ordered Ge4.5Si12.5P (Cm), distant pair by AM05 (remark: doubtful: it includes the strain energy of another functional's geometry) => E_int of the pair (< 0 for attraction) -0.040 eV
lutetium iron gallium oxide (LuFeGaO4) (R3m) by DFT (PBEsol) => max. atomic spin moment ms 3.606 μ_B
cubic ruthenium ditelluride, neutral Li interstitial (Li(i)), in the tellurium-rich limit, using a cell of 24 atoms by DFT (r2SCAN) => E_f 0.83 eV
CrB (Cmcm), (001) surface, 11.6 Å film by PET-OMat-S (machine-learned potential) => E_surf 3.88 J/m^2
tetragonal strontium zirconium oxide (I4/mcm) by DFT (PBE) => calculated energy band gap 3.66 eV
manganese bismuth telluride (MnBi2Te4) (R-3m), two-dimensional (2D) nanosheet, 2 monolayers by DFT-LDA => max. atomic spin moment ms 4.210 μ_B
ordered In0.25Ga0.75Te (P3m1) by PBE+D3(BJ) => lattice parameter a 4.138 Å, cell parameter along the c axis 16.80 Å
CoNiSi2 (Pmm2), (110) surface, 4.3 Å film by DFT (PBEsol) => vacuum work function 5.00 eV
B1 lead(II) selenide by optB88-vdW => longitudinal wave velocity of the polycrystalline aggregate 3.257 km s⁻¹, polycrystalline shear wave velocity 1.875 km s⁻¹, Debye temperature ΘD from the average sound velocity 197.3 K; vs lab value: longitudinal speed of sound 3220 m/s (NaCl type), transverse speed of sound 1750 m/s (300 K, ultrasonic pulse-echo), Debye temperature 138 K (200 K, calorimetric)
ordered GeS0.5Se0.5 (P21/m), two-dimensional (2D) nanosheet, 2 monolayers by rev-vdW-DF2 => energy of cleavage 0.55 J/m^2
Cu2GaAl2 (P3m1), (11-20) surface, 8.2 Å film by PET-OMat-S (machine-learned potential) => E_surf 0.89 J/m^2
Pt2SnSSe5 (Cm), two-dimensional (2D) nanosheet, 2 monolayers by PBE+D3(BJ) (remark: doubtful) => E_vac − E_VBM 5.47 eV
Ca4SiI3Br (P-43m) by DFT-LDA (remark: doubtful: the cell and its end members may not have kept one structure) => E_mix (ref. Ca4SiBr4 and Ca4SiI4, both P-43m) -6.961 meV atom⁻¹
ordered Sn0.5Si0.2Ge0.3 (R3m) by DFT (PBEsol) => D(E) averaged from about 0.4 eV below to about 0.4 eV above EF 0.169 states/eV per atom, E_mix (ref. SnGe and SnSi, both R3m) 3.752 meV atom⁻¹
SnGeSeTe (Pm), two-dimensional (2D) nanosheet, 1 monolayer by HSE06@PBE (remark: doubtful) => E_vac − E_VBM 4.26 eV
TiNbO4 (I-4m2), (100) surface, 3.9 Å film by DFT (PBE) => D(E) averaged from about 0.2 eV below to about 0.2 eV above EF 0.382 states/eV per atom